First-principles data

At the r2SCAN level, a (110) slab of rubidium carbodiimide (C2/m) shows a surface formation energy of 0.33 J/m². At the r2SCAN level, the (101) surface of Ni2RhP (I-4) shows a surface formation energy of 1.82 J/m². According to r2SCAN, a (11-23) slab of CrIn3O6 (R-3) (remark: may be polar) has a surface formation energy of 1.41 J/m². At the r2SCAN level, a (21-30) slab of Ag2Nb (P6/mmm) shows a surface formation energy of 1.77 J/m². At the r2SCAN level, the (311) surface of Fe2Pt (Fd-3m) shows a surface formation energy of 2.10 J/m². At the r2SCAN level, the (221) surface of Ti6PdIn (Pm-3) shows a surface formation energy of 1.94 J/m². According to r2SCAN, a (110) slab of Sn3ZnRb (Cmcm) has a surface formation energy of 0.37 J/m². At the r2SCAN level, the (001) surface of Sr3Al2O6 (I4/mmm) shows a surface formation energy of 0.70 J/m². According to r2SCAN, a (111) slab of Sr3Li4Ge2N6 (C2/m) has a surface formation energy of 0.92 J/m². At the r2SCAN level, a (116) slab of chalcopyrite cadmium germanium arsenide shows a surface formation energy of 0.62 J/m². At the r2SCAN level, a (10-14) slab of calcium cyanate (R3c) shows a surface formation energy of 0.47 J/m². At the r2SCAN level, a (102) slab of bismuth copper oxysulfide (P4/nmm) shows a surface formation energy of 0.53 J/m². At the r2SCAN level, the (10-17) surface of MgSn(BO3)2 (R-3) shows a surface formation energy of 1.14 J/m². According to r2SCAN, a (103) slab of Sc2Cu2Sr3O5S2 (I4/mmm) has a surface formation energy of 0.91 J/m². According to r2SCAN, a (10-10) slab of MgBaO2 (P3121) has a surface formation energy of 1.05 J/m². According to r2SCAN, a (210) slab of Rh5Mg2GeB2 (P4/mbm) has a surface formation energy of 2.03 J/m². According to r2SCAN, a (10-11) slab of Ti2Ge (P-62m) has a surface formation energy of 2.15 J/m². At the r2SCAN+rVV10 level, the (001) surface of Pd2S3 (Pmmn) shows a surface formation energy of 0.15 J/m². At the r2SCAN level, a (110) slab of ZnZr2 (I4/mmm) shows a surface formation energy of 1.72 J/m². At the r2SCAN level, a (112) slab of NiTc (I41/amd) (NSP calculation) shows a surface formation energy of 2.51 J/m². At the r2SCAN level, a (011) slab of wolframite-type gallium tantalate shows a surface formation energy of 1.16 J/m². At the r2SCAN level, a (151) slab of CuZr2GeSi3 (Cmcm) shows a surface formation energy of 1.70 J/m². At the r2SCAN+rVV10 level, a (101) slab of phosphoryl dibromide fluoride (P21/c) shows a surface formation energy of 0.12 J/m². At the r2SCAN+rVV10 level, the (1-12) surface of C12H7O3F (P-1) shows a surface formation energy of 0.20 J/m². At the r2SCAN level, a (210) slab of SnGaCo2 (Fm-3m) shows a surface formation energy of 1.31 J/m². According to r2SCAN, the (001) surface of Ti3Ru (Immm) has a surface formation energy of 2.48 J/m². According to r2SCAN, a (101) slab of SnInCo (Pnma) has a surface formation energy of 0.69 J/m². At the r2SCAN level, a (331) slab of pyrochlore Mo2Gd2O7 shows a surface formation energy of 1.36 J/m². At the r2SCAN+rVV10 level, the (311) surface of zinc-blende GaSb (F-43m) shows a surface formation energy of 0.76 J/m². At the r2SCAN level, a (101) slab of tetragonal barium molybdate shows a surface formation energy of 0.54 J/m². According to r2SCAN+rVV10, a (110) slab of germanium(IV) sulfide (Ibam) has a surface formation energy of 0.12 J/m². At the r2SCAN level, the (211) surface of Sc2FeRh5B2 (P4/mbm) shows a surface formation energy of 2.25 J/m².